First-principles data

## polar orthorhombic (Pca21) Hf0.5Zr0.5O2 with La on 6.25% of the cation sites and compensating vacancies on 1.56% of the O sites, stress-free, one quasi-random Hf15Zr15La2O63 cell, single domain, axis 1 the long one and 3 along the polarization as counted from fluorite
r2SCAN+rVV10 results
remark: not checked against measurements
elastic constant C11: 357 GPa
elastic constant C22: 364 GPa
elastic constant C33: 364 GPa
elastic constant C23: 124 GPa
elastic constant C13: 111 GPa
elastic constant C12: 139 GPa

## w-Zn0.67Mg0.33O with 4.17% Sn and 4.17% compensating vacancies on the cation sublattice, zero stress, single Zn28Mg16Sn2O48 SQS, monodomain state
DFT-PBEsol results
remark: not checked against measurements
elastic constant C11: 174 GPa
elastic constant C12: 104 GPa
elastic constant C13: 85 GPa
elastic constant C33: 89 GPa
elastic constant C44: 42 GPa